Calculated properties

## spinel CdLu2Se4, +1% isotropic strain within the (110) plane
HSE06@PBE results
computed energy band gap: 1.42 eV

## SnSi5C6 (space group R3), -2.25% uniaxial strain along [1-100], other dimensions held
DFT (r2SCAN) results
computed Eg^dir: 2.793 eV